Calculated properties

## Fe-Co compound Fe3Co4 (I4/mmm), neutral Co-on-Fe antisite (Co_Fe) (site 1 of 2), supercell of 35 atoms, under iron-rich conditions
r2SCAN meta-GGA results
formation energy E_f: 0.95 eV

## Zr2TiGeO8 (C222), neutral Zr vacancy, 48-atom cell, from the pure elements
HSE06 hybrid DFT results
remark: doubtful: it includes the strain energy of another functional's geometry
formation energy E_f: 17.05 eV

## Sr-Pd-Ag compound Sr5Pd2Ag (Fmmm), neutral interstitial N atom (N_i), 32 atoms per supercell, pure elements as reference
DFT-LDA results
remark: doubtful: it includes the strain energy of another functional's geometry
formation energy E_f: -1.46 eV

## rubidium sodium zinc sulfide RbNaZnS2 (C2/c), neutral missing Rb atom (V_Rb), 30 atoms per supercell, pure elements as reference
r2SCAN meta-GGA results
formation energy E_f: 3.37 eV